First-principles data

AlGaIn₂P₃Sb (space group Cm) | LDA | calculated band gap 0.18 eV
AuRbCsCl (space group R3m) | HSE | calculated band gap 3.33 eV
RhLuF₆ (space group R-3) | B3LYP+SOC | calculated band gap 4.46 eV
InHf₂N (space group P6₃/mmc) | HSE12s+SOC | calculated band gap 0.00 eV